Within GGA-PBEsol, orthorhombic Cu2SrO3 [Cmmm, No. 65] (+3.6% shear strain between [001] and [010]) is found to have a theoretical E_gap of 0.00 eV.
SiC [P3m1] (-2% biaxial strain in the (11-20) plane) was studied in evGW0@r²SCAN, where its theoretical E_gap equals 2.51 eV. In experiments on unstrained SiC (phase not stated), the band gap is 2.3 eV (298 K, one of two polymorphs).